Calculated properties

| Crystal | Space group | System | Functional | Result |
|---|---|---|---|---|
| Hf4Co2NiPt | Pmm2 | - | GGA-PBEsol | density of states N(E) averaged over approximately EF ± 0.4 eV 0.703 states/eV per atom |
| In2PtPdLa2N2 | P2_1/m, #11 | - | GGA-PBEsol | density of states N(E) averaged over approximately EF ± 0.4 eV 0.347 states/eV per atom |
| W3NbSe5Te3 | P3m1, #156 | uniaxial strain ∥ [0001]: -3% | r2SCAN+rVV10 | density of states N(E) averaged over approximately EF ± 0.4 eV 0.232 states/eV per atom; E_strain 3.733 meV per atom; uniaxial stress (tension positive) -1.911 GPa |
| InAg6Ni3Sb | Cm, #8 | - | r²SCAN | density of states N(E) averaged over approximately EF ± 0.4 eV 0.486 states/eV per atom |
| In4Co6PdAu | P3m1, #156 | - | vdW-DF2 | density of states N(E) averaged over approximately EF ± 0.4 eV 1.153 states/eV per atom; spin polarization near the Fermi level -60.76 %; largest local spin magnetic moment μ_spin 1.663 Bohr magnetons |
| VNiGe | Pnma | - | LDA | density of states N(E) averaged over approximately EF ± 0.4 eV 0.818 states/eV per atom |
| NiCoRu6Mo4 | Cm, #8 | - | r²SCAN | density of states N(E) averaged over approximately EF ± 0.4 eV 0.988 states/eV per atom |
| MnGeTe3 | R-3, #148 | ferromagnetic | N12 | density of states N(E) averaged over approximately EF ± 0.4 eV 0.745 states/eV per atom; spin polarization near the Fermi level -18.65 %; largest local spin magnetic moment μ_spin 3.174 Bohr magnetons |
| HgAgAu5Pd2 | P-1, #2 | ordering with P-1 symmetry, 100% of pairs unlike | r²SCAN | density of states N(E) averaged over approximately EF ± 0.4 eV 0.319 states/eV per atom; relative energy E_rel (reference: Cm ordering) -0.042 meV per atom |
| HfTi2PdNi3P4 | Pm | +2% biaxial strain in the (001) plane | r²SCAN | density of states N(E) averaged over approximately EF ± 0.4 eV 0.355 states/eV per atom; E_strain 9.979 meV per atom; average of the two in-plane principal stresses (tension taken as positive) 5.430 GPa |
| Ir4Fe11Mn | Pm-3m, #221 | - | OFR2 | density of states N(E) averaged over approximately EF ± 0.4 eV 0.813 states/eV per atom; spin polarization near the Fermi level 14.09 %; largest local spin magnetic moment μ_spin 2.890 Bohr magnetons |
| Co4Fe3Si | P4/mmm, #123 | - | MS-PBEl | density of states N(E) averaged over approximately EF ± 0.4 eV 0.490 states/eV per atom; spin polarization near the Fermi level -35.67 %; largest local spin magnetic moment μ_spin 3.005 Bohr magnetons |